DFT results

Sb2SeSI2 in Pmc21 was studied in DFT-LDA (remark: doubtful: it includes the strain energy of another functional's geometry), where its alloy formation enthalpy from the Pnma parent compounds SbSeI and SbSI equals 4.436 meV per atom.
I4SSb4Se3 in Pm was studied in DFT-LDA (remark: doubtful: it includes the strain energy of another functional's geometry), where its alloy formation enthalpy from the Pnma parent compounds SbSeI and SbSI equals 2.182 meV per atom.